Calculated properties

Sr2Ca in I4/mmm; DFT (r2SCAN); small-sphere absorption in water over the 400–700 nm range: 79 μm²/μm³; small-sphere absorption in water over the 700–1350 nm range: 7.0 μm²/μm³
BiBa4As2 in I-42d, tetragonal; r2SCAN+rVV10; small-sphere absorption in water over the 400–700 nm range: 11 μm²/μm³; small-sphere absorption in water over the 700–1350 nm range: 7.4 μm²/μm³
FeV2B2 in P4/mbm, tetragonal; DFT (r2SCAN); small-sphere absorption in water over the 400–700 nm range: 12 μm²/μm³; small-sphere absorption in water over the 700–1350 nm range: 4.1 μm²/μm³
AlRu2Sc2 in Immm, orthorhombic; DFT (r2SCAN); small-sphere absorption in water over the 400–700 nm range: 14 μm²/μm³; small-sphere absorption in water over the 700–1350 nm range: 4.6 μm²/μm³
ZnRhMg2Ba in P4/mmm, tetragonal; DFT (r2SCAN); small-sphere absorption in water over the 400–700 nm range: 18 μm²/μm³; small-sphere absorption in water over the 700–1350 nm range: 13 μm²/μm³
PdRh2Sb in I4/mmm, tetragonal; DFT (r2SCAN); small-sphere absorption in water over the 400–700 nm range: 17 μm²/μm³; small-sphere absorption in water over the 700–1350 nm range: 4.3 μm²/μm³
Mg5Au6 in Immm; DFT (r2SCAN); small-sphere absorption in water over the 400–700 nm range: 9.4 μm²/μm³; small-sphere absorption in water over the 700–1350 nm range: 2.4 μm²/μm³
Sc6FeCo in I4/mmm; DFT (r2SCAN); small-sphere absorption in water over the 400–700 nm range: 16 μm²/μm³; small-sphere absorption in water over the 700–1350 nm range: 6.1 μm²/μm³
AlRhSc4 in F-43m, cubic; DFT (r2SCAN); small-sphere absorption in water over the 400–700 nm range: 18 μm²/μm³; small-sphere absorption in water over the 700–1350 nm range: 5.2 μm²/μm³
Ir2ScY in P4/mmm, tetragonal; DFT (r2SCAN); small-sphere absorption in water over the 400–700 nm range: 23 μm²/μm³; small-sphere absorption in water over the 700–1350 nm range: 4.1 μm²/μm³
AgCuTi4 in P4/mmm, tetragonal; DFT (r2SCAN); small-sphere absorption in water over the 400–700 nm range: 14 μm²/μm³; small-sphere absorption in water over the 700–1350 nm range: 3.8 μm²/μm³
InSc2Y in P4/mmm, tetragonal; DFT (r2SCAN); small-sphere absorption in water over the 400–700 nm range: 24 μm²/μm³; small-sphere absorption in water over the 700–1350 nm range: 5.3 μm²/μm³
Bi2SnPt3 in Cmcm, orthorhombic; DFT (r2SCAN); small-sphere absorption in water over the 400–700 nm range: 18 μm²/μm³; small-sphere absorption in water over the 700–1350 nm range: 3.1 μm²/μm³
Ga2Zn2Ag7 in Imm2, orthorhombic; DFT (r2SCAN); small-sphere absorption in water over the 400–700 nm range: 18 μm²/μm³; small-sphere absorption in water over the 700–1350 nm range: 2.3 μm²/μm³
Al2GaCu in P4/mmm, tetragonal; DFT (r2SCAN); small-sphere absorption in water over the 400–700 nm range: 4.9 μm²/μm³; small-sphere absorption in water over the 700–1350 nm range: 1.5 μm²/μm³
Rh6SrSb4 in P-6m2, hexagonal; DFT (r2SCAN); small-sphere absorption in water over the 400–700 nm range: 16 μm²/μm³; small-sphere absorption in water over the 700–1350 nm range: 5.0 μm²/μm³
AgPd2Mn in P4/mmm, tetragonal; DFT (r2SCAN); small-sphere absorption in water over the 400–700 nm range: 14 μm²/μm³; small-sphere absorption in water over the 700–1350 nm range: 4.3 μm²/μm³
SnIrSr in C2/m, monoclinic; DFT (r2SCAN); small-sphere absorption in water over the 400–700 nm range: 19 μm²/μm³; small-sphere absorption in water over the 700–1350 nm range: 5.9 μm²/μm³
Ti3N2 in R-3c; DFT (r2SCAN); small-sphere absorption in water over the 400–700 nm range: 15 μm²/μm³; small-sphere absorption in water over the 700–1350 nm range: 6.2 μm²/μm³
La2PtAuZn4 in Amm2; DFT (r2SCAN); small-sphere absorption in water over the 400–700 nm range: 17 μm²/μm³; small-sphere absorption in water over the 700–1350 nm range: 6.0 μm²/μm³
Ru5Ti4Y in P4/mmm, tetragonal; DFT (r2SCAN); small-sphere absorption in water over the 400–700 nm range: 7.7 μm²/μm³; small-sphere absorption in water over the 700–1350 nm range: 3.1 μm²/μm³
Bi2Zr6Mg in P-62m, hexagonal; DFT (r2SCAN); small-sphere absorption in water over the 400–700 nm range: 15 μm²/μm³; small-sphere absorption in water over the 700–1350 nm range: 4.3 μm²/μm³
Ru2MoV3 in Cmmm, orthorhombic; DFT (r2SCAN); small-sphere absorption in water over the 400–700 nm range: 7.4 μm²/μm³; small-sphere absorption in water over the 700–1350 nm range: 2.8 μm²/μm³
PdAu6 in R-3m; DFT (r2SCAN); small-sphere absorption in water over the 400–700 nm range: 27 μm²/μm³; small-sphere absorption in water over the 700–1350 nm range: 3.3 μm²/μm³